Simulation summary

formula; space group; theory; remark; B_0 [GPa]
Y2Ru3Pt; R-3m, no. 166; r²SCAN; -; 179
In4PAs2Sb; I-42m; PET-OMat-S (machine-learned potential); -; 47
TaCo2Al; P4/mmm, no. 123; LDA; -; 232
FrTl2NbSe2S2; Fmm2, no. 42; PBEsol; -; 21
Ca2VO3; Immm, no. 71; PET-OMat-S (machine-learned potential); -; 115
Hf4Pt4Zn3Hg; P-1; MACE-MPA-0 (machine-learned potential); -; 167
Pd5Pb; C2/m, no. 12; PBEsol; -; 175
CsGaSbH; P3m1, no. 156; PBEsol; -; 28
RuPdNi2Ge2; P4mm, no. 99; MACE-MPA-0 (machine-learned potential); -; 168
Rh2FeAl; P4/mmm, no. 123; MACE-MPA-0 (machine-learned potential); -; 218
RuIr2; P-3m1, no. 164; PBEsol; -; 377
CdInPTe; R3m, no. 160; r²SCAN; -; 52
B4PAsSb2; Pmm2, no. 25; PET-OMat-S (machine-learned potential); -; 116
NbMo; Pm-3m, no. 221; r²SCAN; -; 227
Mo3S3Se2Te; Cm, no. 8; MACE-MPA-0+D3(BJ) (machine-learned potential); -; 54
AlIrF6; R-3, no. 148; PBEsol; -; 49
Mg2ZnNi; P4/mmm; PET-OMat-S (machine-learned potential); -; 70
Mg2Si2Bi3Sb; C2, no. 5; r²SCAN; -; 42
ZrIrIn5; P4/mmm; PBEsol; -; 99
Ba3PtAu2Sb3; R32, no. 155; PBEsol; -; 56
SrAuCuGe2; I-4m2, no. 119; PET-OMat-S (machine-learned potential); -; 65
Tl2SrSnTe4; I-42m, no. 121; PBEsol; -; 24
Sc2AlO; P63/mmc; HSE06; -; 116
LaAgCdAs2; P3m1, no. 156; PBEsol; -; 74
Sn2TiTe6; R-3, no. 148; rVV10; doubtful: it relaxed to a cell whose proportions differ from the given one's by over 8%; 39
SnAs; P63/mmc; r²SCAN; -; 69
Tl2SiCl6; Fm-3m; PET-OMat-S (machine-learned potential); -; 14
Ni6In2N; Fm-3m, no. 225; r²SCAN; -; 177
Fe3Zn; P-6m2; PBEsol; -; 246
Ba2Cu3O5; Cmmm, no. 65; PBEsol; -; 105
Cd2AgGaTe4; I-42m, no. 121; r²SCAN; -; 43
MgZnCdSe2Te; P1, no. 1; PET-OMAD-S (machine-learned potential); -; 47